PET-OMat-S (machine-learned potential) gives TiPt<sub>8</sub> in I4/mmm (uniaxial strain ∥ [001]: +1%, transverse dimensions constant) an energy difference ΔE with respect to the unstrained lattice of 1.444 meV/atom and a uniaxial stress (+ tensile, − compressive) of 2.961 GPa. SevenNet-l3i5 (machine-learned potential) gives BaSrRhH<sub>5</sub> in Imm2 (ε_[100] = +2.4%, uniaxial) an energy difference ΔE with respect to the unstrained lattice of 1.115 meV/atom and a uniaxial stress (+ tensile, − compressive) of 0.961 GPa. MACE-MPA-0 (machine-learned potential) gives NaBiS<sub>2</sub> (sodium bismuth disulfide) in I4<sub>1</sub>/amd (ε_[110] = +1%, uniaxial) an energy difference ΔE with respect to the unstrained lattice of 0.512 meV/atom and a uniaxial stress (+ tensile, − compressive) of 0.683 GPa. SevenNet-l3i5 (machine-learned potential) predicts that FeCu12In3 in P4/mmm (+1.5% uniaxial strain along [100]) has an energy difference ΔE with respect to the unstrained lattice of 0.542 meV/atom and a uniaxial stress (+ tensile, − compressive) of 0.856 GPa. PBEsol predicts that Hg<sub>3</sub>Be<sub>5</sub>S<sub>7</sub>Se in P3m1 (+2.4% equibiaxial strain in (10-10)) has an energy difference ΔE with respect to the unstrained lattice of 9.663 meV/atom and a mean in-plane normal stress in the tension-positive convention of 3.521 GPa. r²SCAN gives rock-salt gallium(III) nitride in Fm-3m ((110) in-plane biaxial strain of +1.5%, no out-of-plane cell relaxation) an energy difference ΔE with respect to the unstrained lattice of 7.855 meV/atom and a mean in-plane normal stress in the tension-positive convention of 8.652 GPa. PET-MAD-S 1.6 (machine-learned potential) predicts that MgC2 in P42/mnm (+1.5% biaxial strain in the (110) plane) has an energy difference ΔE with respect to the unstrained lattice of 3.515 meV/atom and a mean in-plane normal stress in the tension-positive convention of 2.801 GPa. PET-OMat-S (machine-learned potential) gives Y<sub>5</sub>ScSb<sub>6</sub> in C2/m (-0.75% equibiaxial strain in (001)) an energy difference ΔE with respect to the unstrained lattice of 0.835 meV/atom and a mean in-plane normal stress in the tension-positive convention of -0.614 GPa.